the gas-phase ion-pair formation e⁻ + Ta(NtBu)F2 → TaF2⁻ + NtBu⁺ (rearranged) + e⁻ was studied in ωB97M-V//ωB97X-D3(BJ) (remark: not checked against measurements; a ground state's spin is unsure), where its E$_{th}$ (thermochemical, 0 K) equals 10.42 eV. Si–O bond cleavage in Si(OH)$_3$-OPO(OH)$_2$ (phosphosilicate glass model cluster) via acidic hydrolysis with aqueous H$_3$O⁺ (microsolvated by 3 extra waters, 1 mol/L etchant, associative route) was studied in r2SCAN-D4/SMD//B3LYP-D4 (remark: this method missed its lab check; probably too high, as the hydronium must stay beside the bond), where its Gibbs free energy of association of the separated reactants into the reactant complex at 25 °C equals -0.3 kJ mol⁻¹, its Gibbs energy change from the separated reactants to the first intermediate (adduct) at 25 °C equals 32.4 kJ mol⁻¹, its ΔG(IM2) relative to isolated reactants (adduct, T = 25 °C) equals 42.9 kJ mol⁻¹ and its ΔG$_{PC}$ relative to isolated reactants (T = 25 °C) equals 4.8 kJ mol⁻¹. the gas-phase reaction MgEtCl → MgCl + Et was studied in ωB97M-V//PBE0-D3(BJ) (remark: not checked against measurements), where its BDE at 298 K equals 244.8 kJ mol⁻¹, its Gibbs free energy of reaction at 298 K and 1 bar equals 197 kJ mol⁻¹, its Gibbs free energy of reaction at 500 K and 1 bar equals 164 kJ mol⁻¹ and its Gibbs free energy of reaction at 700 K and 1 bar equals 132 kJ mol⁻¹. a t-ZrO$_2$ (001) slab in vacuum (P42/nmc, 6 cation layers) (top and bottom surfaces each with 2 H$_2$O added per 26 Å², Miller indices of the 3.6 × 3.6 × 5.2 Å cell) was studied in r2SCAN+rVV10 (remark: not checked against measurements; the film left that phase as it relaxed, and what it became depends on the search), where its cation layer 1–2 spacing (surface layer = 1, avg. of both sides) equals 2.695 angstrom, its cation layer 2–3 spacing (surface layer = 1, avg. of both sides) equals 2.680 angstrom and its cation layer 3–4 spacing (surface layer = 1, avg. of both sides) equals 2.683 angstrom. A surface Ru atom (bonded to 6 Al and 4 Ru, and to C and O of the adsorbate; 0.1 Å above the adsorbate-free surface's top heavy atom; one of 3 alike) beside intact adsorbed Mo(CO)6 on pristine RuAl(110) (adsorbate coverage of 1.00 per nm²) was studied in r2SCAN+rVV10 (remark: at best metastable, as a reacted form is lower), where its shortest Ru-Al bond distance equals 2.56 angstrom, its longest Ru–Al bond equals 2.63 angstrom, its smallest bonded Ru–Ru distance equals 2.93 angstrom, its d$_{max}$(Ru–Ru) equals 3.02 angstrom, its Ru(surface)-C(adsorbate) bond distance equals 2.18 angstrom and its Ru(surface)-O(adsorbate) bond distance equals 2.18 angstrom. SrTiO$_3$ (perovskite, 4 f.u. cell, 1 La in place of Sr, 1 Al in place of Ti) ((001) film, +2% biaxial misfit strain, most stable of the configurations tested, P1 phase, pseudocubic frame with a ≤ b, mechanically clamped single domain at 0 K) was studied in GGA-PBEsol (remark: the same calculation in r2SCAN+rVV10 missed its lab check; a very soft mode makes the permittivity uncertain normal to the film; functionals disagree on how polar it is; for one orientation of the dopants; the cell is polar, so this may be a frozen ferroelectric's response; omits the quantum motion that keeps real SrTiO3 non-polar), where its mean static dielectric constant ε$_0$ equals 98.4, its static ε$_r$ perpendicular to the film surface equals 55.5, its static dielectric constant along a equals 118, its static dielectric constant along b equals 122 and its zero-frequency relative permittivity for E ∥ c equals 55.5. [Fe(H$_3$SiO$_4$)(H$_2$O)$_5$]+ (solvent: water) (octahedral, quintet, ligand bound by 1 O, protonated at O ×3; ligand, in any protonation state: silicate) was studied in ωB97M-V/SMD//B3LYP-D4 with no outer waters, where its HOMO energy level (E$_{HOMO}$) equals -8.456 eV, its LUMO energy level (E$_{LUMO}$, potentially a diffuse state) equals 0.374 eV, its gas-to-solution transfer energy (continuum solvent model) equals -379.7 kJ mol⁻¹ and its magnitude of the dipole moment with the center of mass as origin equals 14.45 D. Within r2SCAN on r2SCAN+rVV10 geometries, a Ga atom (bonded to 3 C, and to O of the surface) of intact adsorbed GaMe3 on hydroxylated α-Al2O3(0001), with 15.3 bridging OH per nm² (coverage 0.73 per nm²) is found to have a net Bader charge of the gallium atom in the ground state of 1.35 e, a final-state partial charge on Ga from Bader analysis, including the charge of the core hole of 1.62 e and an adsorbate's uptake of Bader electrons in response to core ionisation (overstates the charge transfer) of 0.15. Within rev-vdW-DF2, the reaction of adsorbed H$_2$ with adsorbed O to form adsorbed OH and adsorbed H on tungsten (110) (remark: not checked against measurements) is found to have a reaction energy with each species adsorbed separately of 0.26 eV. An O atom (bonded to 3 Ga; 2.90 Å from the defect) at an O vacancy (charge 0; the missing O was bonded to 1 In and 2 Ga; nearest metals Ga at 1.7 Å, Ga at 1.7 Å, In at 2.5 Å, In at 2.9 Å and Ga at 3.2 Å) in amorphous In-Ga oxide (In:Ga = 1:1) was studied in r²SCAN (remark: such values missed their lab check; a learned potential made the glass), where its C_Q(¹⁷O) equals 5.77 MHz and its electric field gradient asymmetry parameter equals 0.27. Within r2SCAN+rVV10, the reaction Ge-H* + PH3 → Ge-PH2* + H2 on Si$_{0.5}$Ge$_{0.5}$(100)-(2×1) slab with one H adsorbed on each atom of the surface dimers (1.22 nm² surface unit cell) (remark: one random arrangement of the alloy) is found to have a length of the new P-Ge bond in the product of 2.33 angstrom. The $\mathrm{C_{i}}$ defect in hexagonal La$_2$O$_3$ (using elemental reference phases for the atomic chemical potentials) was studied in HSE (remark: a lower state may be missing; not checked against measurements), where its formation energy ΔE$_f$ with the Fermi level at the center of the bandgap equals 3.15 eV, its most stable charge state with the Fermi level at midgap equals 4 e, its formation energy (charge +4, Fermi level at VBM) equals -7.40 eV, its formation energy (charge +2, Fermi level at VBM) equals -1.47 eV, its formation energy (charge 0, Fermi level at VBM) equals 4.53 eV and its formation energy (charge -1, Fermi level at VBM) equals 8.16 eV. the gas-phase ligand exchange Ir(MeCp)(cod) + Al(CH3)3 → Ir(CH3)(cod) + Al(MeCp)(CH3)2 (cod: 1,5-cyclooctadiene) was studied in ωB97X-D3(BJ), where its ΔS$_{rxn}$ at 298 K and 1 bar equals 20.7 J/(mol K) and its zero-point energy correction to the reaction enthalpy equals -1.1 kJ mol⁻¹. the gas-phase reaction SnMe3(SiCl3) → SnMe3 + SiCl3 was studied in a collision-limit estimate on ωB97M-V//PBE0-D3(BJ) (remark: not checked against measurements), where its maximum possible log10 k∞ at 200 °C, k∞ in s⁻¹ equals -13.3, its maximum possible log10 k∞ at 300 °C, k∞ in s⁻¹ equals -7.6 and its maximum possible log10 k∞ at 400 °C, k∞ in s⁻¹ equals -3.5. the gas-phase reaction Al(CH3O)Cl2 → AlCl2 + CH3O was studied in a collision-limit estimate on CCSD(T)//PBE0-D3(BJ) with Lindemann falloff (remark: not checked against measurements), where its log10 of an upper bound on the rate constant in s⁻¹ at 300 °C, in 100 Pa of N$_2$ equals -25.0. NiAl(100)-Al surface carrying an atomic H adlayer (1.0 nm² surface supercell) was studied in r2SCAN+rVV10//rev-vdW-DF2 (remark: not checked against measurements), where its mean energy of formation per adsorbate from H$_2$(g) at 14.1 per nm² equals -0.28 eV, its mean energy of formation per adsorbate from H$_2$(g) at 16.1 per nm² equals -0.26 eV, its mean energy of formation per adsorbate from H$_2$(g) at 20.1 per nm² equals -0.20 eV and its mean energy of formation per adsorbate from H$_2$(g) at 23.1 per nm² equals -0.16 eV. Within rev-vdW-DF2 on r2SCAN+rVV10 geometries, one Cu atom on free-standing graphene with a divacancy (remark: the same calculation in r2SCAN+rVV10 missed its lab check) is found to have a maximum binding energy over all sites, relative to the free atom (positive = bound) of 4.73 eV and an energy at the most stable site relative to an adatom on the pristine sheet of -4.35 eV. the gas-phase reaction Te(OtBu)2 + NH3 → Te(NH2)(OtBu) + tBuOH was studied in CCSD(T)//PBE0-D3(BJ) (remark: not checked against measurements; the barrier from the reactants' complex may be much higher), where its enthalpy of activation at 298 K (one step, relative to separated reactants) equals 91.1 kJ mol⁻¹. Within B2GP-PLYP-D3(BJ)//ωB97X-D3(BJ), the gas-phase dissociation H3PO4 → HOPO2OH + H (parent molecule: phosphoric acid) (remark: not checked against measurements) is found to have a dissociation energy at 0 K of 4.77 eV. Within GGA-PBEsol, tetragonal Zr$_2$Zn (I4/mmm) (r2SCAN-optimized geometry) (remark: the lattice has imaginary phonons at 295 K in one or more functionals) is found to have a ρλ along the a axis at constant λ of 9.10 ×10⁻¹⁶ Ω m², a product of bulk resistivity and electron mean free path for current along c, with constant mean free path of 13.0 ×10⁻¹⁶ Ω m² and a ρλ product (constant mean free path, from the direction-averaged conductivity) of 10.1 ×10⁻¹⁶ Ω m². Within GGA-PBEsol, interstitial N in zinc-blende GaP (F-43m) (in the lowest form on its migration path) (remark: not checked against measurements) is found to have an algebraically smallest eigenvalue of P$_{ij}$, the elastic dipole tensor, in the 0 charge state (positive if the crystal expands) of -1.8 eV, a middle principal value of the elastic dipole tensor P$_{ij}$ at q = 0 (positive = expands the crystal) of 6.2 eV and a largest eigenvalue of the defect force-dipole tensor at charge 0 (positive when the defect expands the lattice) of 12.3 eV. Within r2SCAN ΔSCF on r2SCAN+rVV10 geometries, a Cl atom (in Cl2Si; bonded to Si; one of 2 alike) of reacted SiCl2 (turned into Cl2HOSi (with OH from the slab, on Si)) on α-cristobalite SiO$_2$(101) slab with single (Q3) silanols at a coverage of 4.9 nm⁻² (adsorbate coverage of 0.61 per nm²) (remark: its lab check passed, but had no case like this; other products may be lower) is found to have a binding energy E$_b$ of the chlorine 2p3/2 level with respect to the vacuum level of the surface without adsorbates (calibrated to one measured line) of 205.56 eV. One Xe atom in F-doped silicon oxide (SiOF) with 7 at.% F (amorphous Si$_{36}$F$_8$O$_{68}$ model) was studied in r2SCAN on r2SCAN+rVV10 geometries (remark: not checked against measurements; the glass is a bond-switching model), where its median permeation activation energy E$_P$ (5 cells, maximum along the most favorable pathway through the glass, measured from the free gas) equals 1.82 eV and its energy barrier for diffusion along the easiest path through the glass (highest point minus lowest-energy site, median of 5 supercells) equals 1.70 eV. An In atom (bonded to 5 O; to 6 O without the defect; 3.33 Å from the defect) at an O vacancy holding two H (charge +2; as one H on metal and a hydroxyl; the missing O was bonded to 2 In and 2 Zn; nearest metals Zn at 1.7 Å, Zn at 1.9 Å, In at 2.9 Å, In at 3.4 Å and Ga at 3.5 Å) in a-InGaZnO$_4$ (cooling rate 270 K/ps) was studied in HSE06 on r2SCAN geometries (remark: such values missed their lab check, which had only other elements; a learned potential made the glass; includes a lasting rearrangement of the glass), where its indium-115 quadrupolar coupling C_Q equals -326 MHz. Within RPBE ΔSCF on r2SCAN+rVV10 geometries, a surface Cu atom (bonded to 9 Cu, and to Br of the adsorbate; level with the adsorbate-free surface's top heavy atom; one of 3 alike) beside adsorbed atomic Br on bare Cu(111) slab (adsorbate coverage of 1.14 per nm²) is found to have an E$_B$(Cu 2p3/2) (E$_F$ = 0, calibrated to one experimental line) of 932.61 eV and a binding energy offset of the copper 2p3/2 photoemission peak from the substrate's own peak of -0.20 eV. Within PBEsol ΔSCF on r2SCAN+rVV10 geometries, an N atom (bonded to 2 Ta of the surface) of reacted NF3 (split into N (on Ta) and 3 × F (on Ta)) on clean, distorted cubic TaN(100) surface (adsorbate coverage of 0.65 per nm²) (remark: not checked against measurements; the thin slab distorts; the surface is metastable, as it has a lower form; the slab is probably too thin, so it may be 0.4 eV off; other products may be lower) is found to have a shift in N 1s core ionisation energy (binding energy plus adsorbate-free surface work function) relative to nitrogen attached to 3 F in NF$_3$ gas of -14.05 eV. Within ωB97M-V/SMD//B3LYP-D4, the second intermediate in the aqueous cleavage of the Si-O bond of Si(OSiH3)(OH)2-OSiH3 (a cluster model of SiO2) by two HF (3 further explicit waters, etchant at 1 mol/L, its parts already together, associative path; at this point: adduct) is found to have a Wiberg index of the scissile Si–O bond to the leaving group of 0.41, an IAO atomic charge at the Si centre of 1.93 e, a q$_{IAO}$(leaving O) of -0.86 e and a Wiberg bond index of the newly formed Si–F bond of 0.52. the dissociative (e,2e) reaction of gas-phase Ru(O$_2$CH)$_3$ leading to neutral Ru(O$_2$CH)$_2$ and structurally rearranged O$_2$CH⁺ was studied in ωB97M-V//ωB97X-D3(BJ) (remark: not checked against measurements), where its E$_{th}$ (thermochemical, 0 K) equals 10.76 eV. 6-atom Cu nucleus on H-terminated Si(111) (1 H per top Si) (most stable configuration found, no reaction with the surface) was studied in r2SCAN+rVV10 (remark: this method missed its lab check; a larger cell may hold a lower, longer shape; rests on an intact structure that is metastable against reacting with the surface), where its formation energy per atom relative to the bulk metal equals 1.42 eV, its E$_b$ = (E$_{slab}$ + n E$_{atom}$ − E$_{cluster}$/slab)/n equals 2.72 eV, its E_4 + E_2 − E$_N$ (adsorbed clusters, N the total number of atoms) equals 1.94 eV and its E_3 + E_3 − E$_N$ (adsorbed clusters, N the total number of atoms) equals 2.32 eV. Within r²SCAN, the $\mathrm{Sb_{Au}}$ defect in Au (remark: the same calculation in PBEsol missed its lab check) is found to have a trace of the relaxation volume tensor of 7.0 Å³, a formation energy sensitivity to equibiaxial tensile strain in the (111) plane, ∂E$_{form}$/∂ε of -36 meV/% and a dE_f/dε (uniaxial stress ∥ [100], tensile ε > 0) of -4 meV/%. Within HSE, the $\mathrm{S_{O}}$ defect in baddeleyite-type HfO$_2$ (at the O site with 3 Hf neighbors (average distance 2.08 Å), spin moment 1 μB in the +3 charge state and 0 μB in the +2 charge state) (remark: it has rearranged away from the named sites; one charge is never the lowest (negative U); such values missed their lab check) is found to have a full width at half maximum of the emission band at 0 K for electron capture at charge +3 of 0.43 eV. The reaction RuO4 → RuO4* (in which the surface's Si-N bond parts) at a full inhibitor layer of benzenethiol (bound by PhSH + NH2* → C6H5S* + NH3; 3.4 per nm²), less one molecule per cell, on amorphous Si$_3$N$_4$ with surface densities of 4.3 NH$_2$ and 4.3 NH per nm² (in-plane cell area 1.16 nm², pressure of the gas 10 Pa) was studied in transition-state theory on optB88-vdW//r2SCAN+rVV10 (remark: not checked against measurements; a higher saddle may lie on the way; from a constrained structure, not a true saddle; its edge-sharing tetrahedra may be unusually reactive; one patch of a glass that a learned potential made; other bonds change too; the product can fall back, so it assumes a further step that takes 1 s; the slab has a lower form; with estimated vibrations), where its log10 of the site-normalised net rate (s⁻¹) at 150 °C, parallel reactions not considered equals -25.8, its log10 of the site-normalised net rate (s⁻¹) at 250 °C, parallel reactions not considered equals -20.8 and its log10 of the site-normalised net rate (s⁻¹) at 350 °C, parallel reactions not considered equals -18.8.